Calculated properties

1. monoclinic Bi₂MnSnS₆ in P2₁/c: r²SCAN+rVV10 E_form -0.58 eV/atom
2. Bi2IrO7 in C2/m: r²SCAN+rVV10 E_form -0.99 eV/atom
3. LaVP2 in Cmm2: r²SCAN+rVV10 E_form -1.30 eV/atom
4. monoclinic CoO in C2/m: r²SCAN+U E_form -1.20 eV/atom [experiment: CoO (cubic, Fm-3m): formation enthalpy = -239.3 kJ/mol (298 K)]
5. rhombohedral NiTiO₃ in R3c: r²SCAN+U E_form -2.47 eV/atom [experiment: NiTiO3 (R-3): formation enthalpy = -1202.4 kJ/mol, or -2.4924 eV/atom (298 K)]
6. T′-La2CuO4 in I4/mmm: r²SCAN+U E_form -2.95 eV/atom
7. WSb2F in C2/m: r²SCAN+rVV10 E_form -0.76 eV/atom
8. monoclinic Ta₂Se₃ in P2₁/m: r²SCAN+rVV10 E_form -0.87 eV/atom
9. orthorhombic TbH₃ in Pmma: DFT-r2SCAN E_form -0.66 eV/atom
10. orthorhombic YRhZnSi in Cmcm: DFT-r2SCAN E_form -0.74 eV/atom
11. cementite-type Pd₃Si: DFT-r2SCAN E_form -0.61 eV/atom [experiment: formation enthalpy = -253 kJ/mol (298 K)]
12. tetragonal Pb₂TiVO₆ in I4mm: r²SCAN+rVV10 E_form -2.39 eV/atom
13. orthorhombic Sn₂GeO₆ in Pbcn: r²SCAN+rVV10 E_form -1.89 eV/atom
14. orthorhombic ZrRu₂O₇ in Cmmm: r²SCAN+rVV10 E_form -1.71 eV/atom
15. hexagonal HfTi₂Nb₆WSe₁₆ in P-6m2: r²SCAN+rVV10 E_form -1.11 eV/atom
16. tetragonal Ta₄C₃ in P4₁22: DFT-r2SCAN E_form -0.68 eV/atom
17. orthorhombic Ca₄NiO₅ in Pmc2₁: DFT-HSE06 E_form -2.65 eV/atom
18. trigonal Na₂Mn₃SiO₆ in P-31m: r²SCAN+U E_form -2.10 eV/atom
19. tetragonal Mn₂Ir in P4/mmm: DFT-r2SCAN E_form -0.41 eV/atom
20. VS in Pnma, no spin: DFT-r2SCAN E_form -1.04 eV/atom [experiment: VS (phase not stated): formation enthalpy = -188 kJ/mol (298 K)]
21. trigonal Sc₂VN₃ in P-3m1: DFT-r2SCAN E_form -1.87 eV/atom
22. monoclinic Zn₂MnWS₆ in C2: r²SCAN+rVV10 E_form -0.67 eV/atom
23. monoclinic Zn₂SnSiN₄ in P2₁: r²SCAN+rVV10 E_form -0.55 eV/atom
24. paramontroseite VO₂: DFT-r2SCAN E_form -2.57 eV/atom [experiment: V2O4 (P21/c): formation enthalpy = -344 kcal/mol (298 K)]
25. α-Zr in P6₃/mmc: DFT-r2SCAN E_form 0.01 eV/atom
26. rhombohedral Sc₃TiO₂N₂ in R-3m: DFT-r2SCAN E_form -2.64 eV/atom
27. monoclinic RhNbF₈ in P2₁/c: r²SCAN+rVV10 E_form -2.67 eV/atom
28. trigonal Hf(CO₃)₂ in P-3: r²SCAN+rVV10 E_form -2.18 eV/atom
29. rhombohedral MgCdTeSe in R3m: r²SCAN+rVV10 E_form -0.92 eV/atom
30. monoclinic ordered Sn₀.₇Ge₀.₃ in C2: DFT-r2SCAN E_form 0.03 eV/atom
31. orthorhombic BiNbO₄ in C222₁: DFT-r2SCAN E_form -2.16 eV/atom
32. orthorhombic CaMnAl₂O₆ in P2₁2₁2₁: r²SCAN+U E_form -2.97 eV/atom